Computed values

1. amorphous InGaZnO4 of low density (4.75 g/cm³), O atom (bonded to 2 In, 1 Ga and 1 Zn; 2.65 Å from the defect) at an O vacancy holding one H (charge -1; as H on metal; the missing O was bonded to 1 In, 1 Ga and 2 Zn; nearest metals Zn at 1.7 Å, Ga at 2.0 Å, Zn at 2.3 Å, In at 2.5 Å and Zn at 3.2 Å): HSE06 on r²SCAN geometries (remark: such values missed their lab check; a learned potential made the glass; it may ionize in a larger cell; metals trap two of the electrons, and in HSE06 such forms are almost never as stable as charge +1) C_Q(¹⁷O) 2.69 MHz